With PET-MAD-S 1.6 (machine-learned potential), we obtain for NaAlAsH (P63mc) a bulk modulus K of 37 GPa. Calculations on XA-type Fe2CoSi (+1.5% (001) biaxial strain) with SCAN+rVV10 yield a mean density of states in a window of roughly ±0.2 eV centred on E_F of 0.370 states/eV per atom, a Fermi velocity averaged over the Fermi surface of 4.308 10⁵ m/s, an electron spin polarization in an energy window around E_F of 42.23 %, a maximum local spin moment of 2.779 μB, an E_strained − E_unstrained of 5.130 meV per atom and a ⟨σ_∥⟩ (tension positive) of 4.701 GPa. With SevenNet-0 (machine-learned potential), we obtain for L21 TaCo2Al (-2.25% (001) biaxial strain, out-of-plane dimension fixed) a minimum optical phonon frequency ω_min at the Γ point (imaginary modes negative) of 84.25 cm-1. With CHGNet 0.3.0 (machine-learned potential), we obtain for YRhIn2 (Cmcm) (+1.6% (100) biaxial strain) an E_strained − E_unstrained of 0.890 meV per atom and a ⟨σ_∥⟩ (tension positive) of 0.386 GPa. With DFT (PBEsol), we obtain for sodium bismuth tetrafluoride (I41/amd) (cell parameters taken from AgBiF4) (remark: without LO-TO splitting) a highest-frequency Γ mode without LO–TO splitting of 412 cm-1. With r2SCAN meta-GGA, we obtain for AgAl3As2Se2 (P-4m2) a cell volume per atom of 23.8 A^3/atom. With HSE06 hybrid DFT, we obtain for Cd2STe (Pmn21) a cell parameter a of 4.396 angstrom, a cell length b of 8.837 angstrom, a c-axis lattice parameter of 6.178 angstrom, a density ρ of 5.321 g cm⁻³, an average distance from each atom to its closest neighbor of 2.619 angstrom and a min. Cd–1NN distance of 2.549 angstrom. With HSE06 hybrid DFT, we obtain for Al4TiO8 (C2/m) a formation energy per atom of -3.15 eV per atom. Calculations on PbSnTeSe (P21/m) with DFT (PBEsol) yield a minimum optical phonon frequency ω_min at the Γ point (imaginary modes negative) of 32.33 cm-1. With DFT-LDA, we obtain for Al2AsSb (P-4m2) a calculated band gap E_g of 0.64 eV. With r2SCAN+rVV10, we obtain for MnFe2Co3 (P4/mmm) (+2.4% biaxial strain in the (110) plane, other dimensions held) a mean density of states in a window of roughly ±0.2 eV centred on E_F of 0.246 states/eV per atom, an electron spin polarization in an energy window around E_F of 18.87 %, a maximum local spin moment of 3.443 μB, an E_strained − E_unstrained of 19.65 meV per atom and a ⟨σ_∥⟩ (tension positive) of 10.76 GPa. Calculations on Zr8AgAuIn2 (C2/m) (+2% biaxial strain in the (001) plane) with HISS+SOC yield a calculated band gap E_g of 0.00 eV.